{"formula": "MgCuAu4", "sg": "C2/m, no. 12", "xc": "r²SCAN", "permittivity at 633 nm (ε1)": -14, "permittivity at 633 nm (ε2)": 8.1}
{"formula": "V2MoRh", "sg": "P4/mmm, no. 123", "xc": "r²SCAN", "Curie temperature [K]": 131, "mean field temperature [K]": 156, "Curie Weiss temperature [K]": 156, "magnon bandwidth [meV]": 228}
{"formula": "Ba3BN3", "sg": "P4/mmm, no. 123", "xc": "r²SCAN", "field gradient Vzz (B) [×10²¹ V/m²]": -3.44, "field gradient's asymmetry (B)": 0.00, "quadrupole coupling size (B) [MHz]": 3.37, "highest NQR line (B) [MHz]": 1.69}
{"formula": "BaY2Se4", "sg": "Cmcm, no. 63", "xc": "r²SCAN+rVV10", "elastic constant (C44) [GPa]": 26.0, "elastic constant (C55) [GPa]": 28.9, "elastic constant (C66) [GPa]": 43.2}